DFT results

[r²SCAN] 3C-SiC (F-43m) with B on 3.7% of the Si sites (1.8×10²¹ cm⁻³), periodic array of neutral dopants, at the undoped r2SCAN lattice, no spin-orbit coupling (remark: the same calculation in HSE06 missed its lab check): calculated ΔEg on doping (host-like band edges) = -0.031 eV
[transition-state theory on optB88-vdW//r2SCAN+rVV10] bare (0001) face of ruthenium, reaction C2H3O2* + NH3 → AcOH + NH2* at a full inhibitor layer of acetic acid (bound by AcOH → C2H3O2* + ½ H2; 7.6 per nm²), 1.57 nm² cell, gas at 10 Pa (remark: r2SCAN+rVV10 missed its lab check on layers' densities and losses; includes a rearrangement of the surface): log10 of the net rate per site in s⁻¹ at 150 °C, ignoring competing reactions = -11.4, log10 of the net rate per site in s⁻¹ at 250 °C, ignoring competing reactions = -9.1, log10 of the net rate per site in s⁻¹ at 350 °C, ignoring competing reactions = -7.5, log10 of the net rate per site in s⁻¹ at 450 °C, ignoring competing reactions = -6.3
[RPBE on rescaled rev-vdW-DF2 geometries] Zn in place of one Sc atom 2.6 Å below the Al/Sc-terminated Al3Sc(111) surface (remark: the same calculation in rev-vdW-DF2 missed its lab check on pure metals): E_f(Zn_Sc) with respect to solid Zn and Sc = 2.08 eV, energy change on moving the impurity to this site from an equivalent site 4.9 Å below the surface = -0.51 eV
[PBEsol] Gd-doped wurtzite AlN with Gd on 33.3% of cation sites, (0001) film at +2% biaxial strain, one quasi-random Al32Gd16N48 cell (remark: the same calculation in r2SCAN+rVV10 missed its lab check): ion-clamped dielectric constant perpendicular to c = 5.96, εzz^∞ (z ∥ c) = 6.05
[B2GP-PLYP-D3(BJ)//ωB97X-D3(BJ)] the gas-phase dissociation WOBr2 → WBr2 + O (remark: not checked against measurements; a ground state's spin is unsure): D_0 = 7.91 eV
[HSE06] missing O atom with H added, near the boundary of amorphous Al2O3 on amorphous In3GaZn2O8, 1.3 Å into the amorphous In3GaZn2O8 from interface 1 (remark: one site in one model; a nearby site is lower; a lower state of another sort isn't counted; a lower structure may be missing; the passivant doesn't stay bonded at the defect; includes a wider rearrangement of the stack; not checked against measurements): binding energy with respect to atomic H (positive = exothermic binding) at EF = EV of amorphous In3GaZn2O8 = 5.64 eV, detachment energy of hydrogen as a free atom when the Fermi level lies at midgap of amorphous In3GaZn2O8 = 4.50 eV, hydrogen binding energy (positive when bound, relative to the free atom) for EF at the bottom of the conduction band of amorphous In3GaZn2O8 = 3.37 eV
[r2SCAN+rVV10] layered hexagonal (held flat) Al0.75Sc0.25N with Ca on 6.25% of the cation sites and compensating vacancies on 2.08% of the N sites, stress-free, one quasi-random Al33Sc12Ca3N47 cell: effective CN of Al = 4.4, average bond length lav of Al = 1.961 Å, effective CN of Sc = 4.8, average bond length lav of Sc = 2.117 Å, effective CN of Ca = 4.5, average bond length lav of Ca = 2.265 Å
[harmonic transition-state theory on RPBE//rev-vdW-DF2] reaction CH3C(CH2)C(CH3)CH3* → dmbd* + H* on Al-terminated RuAl(100), dmbd: 2,3-dimethylbutadiene: log₁₀ of the forward rate constant kf (s⁻¹) at 200 °C = 0.6, log₁₀ of the forward rate constant kf (s⁻¹) at 300 °C = 2.7, log₁₀ of the forward rate constant kf (s⁻¹) at 400 °C = 4.2, log10 of the site-normalized backward rate constant in s⁻¹ at unit coverages, 300 °C = 1.2
[B2GP-PLYP-D3(BJ)//ωB97X-D3(BJ)] gaseous WI6, name: tungsten hexaiodide (remark: not checked against measurements; the neutral has a lower form): adiabatic IP (cation undergoes rearrangement) = 7.75 eV, EA_adiab = 3.78 eV
[unimolecular rate theory on CCSD(T)//PBE0-D3(BJ)] gaseous MoOF3, 10 Pa in 100 Pa of N2 (remark: the same calculation in ωB97M-V missed its lab check on main-group rates): common logarithm of the upper bound to the total one-step unimolecular thermal decomposition rate in s⁻¹ at 100 °C = -45.1, common logarithm of the upper bound to the total one-step unimolecular thermal decomposition rate in s⁻¹ at 200 °C = -32.2, common logarithm of the upper bound to the total one-step unimolecular thermal decomposition rate in s⁻¹ at 300 °C = -23.9, common logarithm of the upper bound to the total one-step unimolecular thermal decomposition rate in s⁻¹ at 400 °C = -18.1
[RPBE//r2SCAN+rVV10] pristine (100) surface of TiN, (benzene)(1,3-cyclohexadiene)ruthenium adsorbed, 1.16 nm² cell (remark: not checked against measurements; the adsorbed molecule has a nearly broken bond): molecular ΔE_ads (negative for binding) = 1.20 eV
[r²SCAN] Al at the Σ5 (001) twist grain boundary in fcc Rh, one solute atom per 0.72 nm² (remark: not checked against measurements): surface segregation energy from a substitutional site in bulk Rh, solute at its most stable site on either fracture surface (negative if bound) = -0.16 eV